Computed values

Task: estimate the r2SCAN+rVV10 with independent particles and HSE06's gap, where absorption reaches 1 per μm result for monoclinic MoTe2O7 [P2_1/c] (remark: by direct transitions alone, 0.08 eV above the indirect gap).
Answer: photon energy at which the absorption coefficient reaches 1 μm⁻¹ 4.06 eV

Task: estimate the r2SCAN with independent particles and HSE06's gap, where absorption reaches 1 per μm result for monoclinic Al7YN8 [Cm] (remark: by direct transitions alone, 0.50 eV above the indirect gap).
Answer: photon energy at which the absorption coefficient reaches 1 μm⁻¹ 5.06 eV

Q: What does r2SCAN with independent particles and HSE06's gap, where absorption reaches 1 per μm give for GaN?
A: The photon energy at which the absorption coefficient reaches 1 μm⁻¹ is 3.23 eV.

Q: What does r2SCAN with independent particles and HSE06's gap, where absorption reaches 1 per μm give for orthorhombic TiBaOF4 [Pbcm] (gap: HSE06, wavelength: 589, thickness: 500)?
A: The photon energy at which the absorption coefficient reaches 1 μm⁻¹ is 5.25 eV.

Task: estimate the r2SCAN+rVV10 with independent particles and HSE06's gap, where absorption reaches 1 per μm result for tetragonal AlInMnS4 [I-4].
Answer: photon energy at which the absorption coefficient reaches 1 μm⁻¹ 3.41 eV

Task: estimate the r2SCAN with independent particles and HSE06's gap, where absorption reaches 1 per μm result for orthorhombic MgSiN2 (remark: by direct transitions alone, 0.61 eV above the indirect gap).
Answer: photon energy at which the absorption coefficient reaches 1 μm⁻¹ 6.16 eV

Task: estimate the r2SCAN+U with independent particles and r2SCAN+U's gap, where absorption reaches 1 per μm result for CuB4O7 [Cmcm] (remark: by direct transitions alone, 0.20 eV above the indirect gap).
Answer: photon energy at which the absorption coefficient reaches 1 μm⁻¹ 2.66 eV

Task: estimate the r2SCAN with independent particles and HSE06's gap, where absorption reaches 1 per μm result for InGa2AlO6 [Pna21].
Answer: photon energy at which the absorption coefficient reaches 1 μm⁻¹ 4.34 eV

Task: estimate the r2SCAN with independent particles and HSE06's gap, where absorption reaches 1 per μm result for monoclinic AlCdCuTe3 [Cc].
Answer: photon energy at which the absorption coefficient reaches 1 μm⁻¹ 1.86 eV

Task: estimate the an independent-particle absorption spectrum (r2SCAN, shifted to HSE06's gap) result for cubic Zn8Te7Se [F-43m].
Answer: photon energy at which the absorption coefficient reaches 1 μm⁻¹ 1.95 eV, long-wavelength birefringence in the independent-particle approximation 0.000, spread in the absorption edge across light polarizations 0.00 eV, n(0) (IPA) 2.69, electronic contribution to the relative permittivity at the independent-particle level 7.26 and maximum theoretical power conversion efficiency (PCE) of a solar absorber layer 100 nm thick 8.8 %

Q: What does r2SCAN with independent particles and HSEsol's gap, where absorption reaches 1 per μm give for tetragonal PdCa2H4 [I4/mmm] (gap: own, wavelength: 589, thickness: 500) (remark: by direct transitions alone, 0.60 eV above the indirect gap)?
A: The photon energy at which the absorption coefficient reaches 1 μm⁻¹ is 1.21 eV.

Task: estimate the r2SCAN+rVV10 with independent particles and HSE06's gap, where absorption reaches 1 per μm result for monoclinic BeCs2O2 [P2_1/c] (remark: by direct transitions alone, 0.53 eV above the indirect gap).
Answer: photon energy at which the absorption coefficient reaches 1 μm⁻¹ 4.94 eV

Q: What does an independent-particle absorption spectrum (r2SCAN, shifted to HSE06's gap) give for monoclinic V2In2O7 [C2/m] (remark: by direct transitions alone, 0.19 eV above the indirect gap)?
A: The photon energy at which the absorption coefficient reaches 1 μm⁻¹ is 2.27 eV.

Task: estimate the r2SCAN+U with independent particles and r2SCAN+U's gap, where absorption reaches 1 per μm result for monoclinic VHfO4 [C2/m] (remark: by direct transitions alone, 0.11 eV above the indirect gap).
Answer: photon energy at which the absorption coefficient reaches 1 μm⁻¹ 1.54 eV

Task: estimate the r2SCAN with independent particles and HSE06's gap, where absorption reaches 1 per μm result for Mg3HgS4 [P-43m].
Answer: photon energy at which the absorption coefficient reaches 1 μm⁻¹ 3.01 eV

Q: What does r2SCAN with independent particles and HSE06's gap, where absorption reaches 1 per μm give for willemite (Zn2SiO4) (remark: 0.35 eV above the gap)?
A: The photon energy at which the absorption coefficient reaches 1 μm⁻¹ is 5.14 eV.